In3Ga3S2Te4 (Cm) by revTPSS -> calculated minimum direct energy gap 1.002 eV
ZnSeF(100) slab (C2), 17.0 Å film by MVS -> calculated minimum direct energy gap 1.846 eV
Mg5CaSe6(010) slab (C2/m), 17.6 Å film by HISS+SOC -> calculated minimum direct energy gap 2.256 eV
KBiSTe (R3m), (11-20) surface, 6.4 Å film by GW (G0W0 from r²SCAN) -> calculated minimum direct energy gap 2.740 eV